With harmonic transition-state theory on RPBE//rev-vdW-DF2, we obtain for SiH3F(ads) → SiH2F(ads) + H(ads) on Si-terminated IrSi(011) (axes b < a < c) (remark: it probably has a faster way to split; DFT didn't follow the whole path; the saddle is mainly another motion than the bond's breaking) a log10 of the reverse rate constant in s⁻¹ at 300 °C, per site at unit coverages of 0.9 and a log10 of the reactive sticking coefficient at 300 °C of -4.6.

Calculations on the bond scission of adsorbed SiHCl that gives SiH* and Cl* on molybdenum (111) with harmonic transition-state theory on RPBE//rev-vdW-DF2 (remark: no saddle, as the path falls straight to the products; a reactant or product has no intact minimum) yield a log10 of the reverse rate constant in s⁻¹ at 300 °C, per site at unit coverages of -1.8.

Calculations on dissociation of adsorbed SiCl3N(CH3)2 into SiCl2N(CH3)2* and Cl* on Si-terminated TaSi2(10-12) with harmonic transition-state theory on RPBE//rev-vdW-DF2 yield a log10 of the reverse rate constant in s⁻¹ at 300 °C, per site at unit coverages of -4.4 and a log10 of the reactive sticking coefficient at 300 °C of -18.5.

With harmonic transition-state theory on RPBE//rev-vdW-DF2, we obtain for the reaction Mo((CH3)3CNH)(NH)* → Mo((CH3)3CN)(NH)* + H* on Mo/N-terminated β-Mo2N(001) (remark: the program warned about an electronic state; the barrier may be too low, as DFT didn't follow the whole path) a log10 of the reverse rate constant in s⁻¹ at 300 °C, per site at unit coverages of 2.3.